compound & space group & system & method & remark & result \\
\hline
ScTlGeCl6 & P312 & (11-20) surface, 13.4 Å film & PET-OMat-S (machine-learned potential) & - & surface energy 0.12 J/m2 \\
AuCo$_3$N & Pm-3m & - & PBEsol & - & lattice constant a 3.777 Å \\
SrPdF5 & C2/c & Ir substituting for Pd, 1 in 4 & PBEsol & - & net spin moment of the cell 1 μB; largest spin moment on one atom 0.419 μB \\
In$_3$Pt$_2$Y$_2$ (110) & C2/m & film 11.9 angstroms in thickness & r²SCAN & - & surface energy 1.25 J/m2 \\
Au$_2$MoNi (110) & P4mm & film 7.8 angstroms in thickness & vdW-DF3-opt1 & - & density of states within about 0.2 eV of the Fermi level 0.728 states/eV per atom \\
H$_3$Sn$_2$PCO$_3$Cl$_2$ & P-1 & arsenic substituting for carbon (As$_\text{C}$), substitution level 1/4 & SCAN+rVV10 & doubtful: it includes the strain energy of another functional's geometry & substitution energy 3.45 eV \\
AuKRbSb & Amm2 & tin substituting for antimony (Sn$_\text{Sb}$) (10-fold site), substitution level 1/8 & HSE12 & doubtful & calculated widest gap near the Fermi level 0.715 eV \\
S$_5$SeTa$_2$W & Cm & nitrogen substituting for sulfur (N$_\text{S}$) (site 3 of 3), substitution level 1/20 & r2SCAN+SOC & doubtful: it includes the strain energy of another functional's geometry & substitution energy 1.34 eV \\
Ag2CuSbSe4 & I-42m & (100) surface, 14.3 Å film & HSE06 & - & work function 5.23 eV \\
CuLa$_4$O$_7$ & C2/m & - & LDA & - & density of states within about 0.4 eV of the Fermi level 0.064 states/eV per atom \\
K3LaF6 & C2/m & - & r2SCAN+SOC & doubtful: it includes the strain energy of another functional's geometry & energy of formation -3.51 eV/atom \\
S$_6$SeTeW$_4$ & Pm & - & r2SCAN+D3(BJ) & - & mean electron mass 0.41 m_e \\
In2GaAlP4 & P3m1 & neutral Al-on-In antisite (site 1 of 2), 32-atom cell, from the pure elements & LDA & doubtful: it includes the strain energy of another functional's geometry & defect formation energy -0.80 eV \\
HfMgSc$_2$ & P4/mmm & - & PBEsol & - & density of states within about 0.4 eV of the Fermi level 1.080 states/eV per atom \\
BaGaZn$_3$ & I4mm & - & r2SCAN+D3(BJ)-ATM+SOC & - & volume 21.5 Å³/atom \\
CdCN2 & R-3m & Mn substituting for Cd, 1 in 13 & r²SCAN & - & lattice constant a 3.531 Å; lattice constant c 14.53 Å; mean distance from the doped site to its 6 nearest neighbours 2.261 Å; change in volume per atom -1.069 % \\
hexagonal Pd2Ge & P-62m & Bi substituting for Ge (site 1 of 2), 16.7% Bi & r²SCAN & - & density of states within about 0.4 eV of the Fermi level 0.200 states/eV per atom \\
Ag$_2$AlGaSTe$_3$ & P1 & - & PBEsol & doubtful & static permittivity 12.3 \\
MgCN2 & - & (11-20) film, about 8 Å thick & EV93 & - & electron affinity 1.69 eV \\
Au$_3$Se$_4$Ta & P-43m & - & PBEsol & - & hole mass (harmonic mean over directions) 0.402 m_e; shear modulus (Hill average) 17.80 GPa; Young's modulus (Hill average) 45.70 GPa; elastic constant C11 68.47 GPa; elastic constant C12 18.64 GPa; elastic constant C44 14.17 GPa \\
Co$_3$Fe$_2$Ge & P-3m1 & - & PBEsol+SOC & - & net moment 1.61 μB/atom \\
ScIr2Ga4 & R-3m & neutral Ir-on-Ga antisite (10-fold site), 49-atom cell & PBEsol & - & density of states within about 0.4 eV of the Fermi level 0.429 states/eV per atom \\
RbBaBr3 & Pmmn & (100) surface, 12.2 Å film & HSE12s & doubtful: it includes the strain energy of another functional's geometry & surface energy 0.20 J/m2 \\
Ba$_8$Bi$_5$Se & I-4 & - & r²SCAN & - & lattice constant a 10.55 Å; lattice constant c 10.62 Å \\
Cu$_2$O$_5$Y$_2$ (010) & C2/m & film 7.8 angstroms in thickness & HSE06 & doubtful: it includes the strain energy of another functional's geometry & surface energy 1.01 J/m2 \\
AgCo (10-10) & P-3m1 & film 4.7 angstroms in thickness & r²SCAN & - & net moment 0.97 μB/atom \\
S$_4$SnTa & C2/m & freestanding sheet, layer count 5 & HSE06+D3(BJ) & - & density of states within about 0.2 eV of the Fermi level 0.323 states/eV per atom \\
Hf5Fe4Cu & P4/mmm & - & PBEsol & - & bulk modulus 176 GPa \\
Ca4SnP & P4/mmm & (101) surface, 8.2 Å film & HSE06 & doubtful: it includes the strain energy of another functional's geometry & surface energy 0.49 J/m2 \\
CaMgAg5 & I-4m2 & (100) surface, 3.5 Å film & r²SCAN & - & mean distance to the nearest neighbour 2.779 Å; distance between the film's outermost nuclei 2.704 Å; shortest distance between two atoms 2.661 Å \\
N$_3$OTi$_8$ & C2/m & - & vdW-DF3-opt2 & - & density of states within about 0.4 eV of the Fermi level 0.769 states/eV per atom \\
LaSeO3F & P21/m & (010) surface, 3.7 Å film & HSE12s & - & electron affinity 2.12 eV \\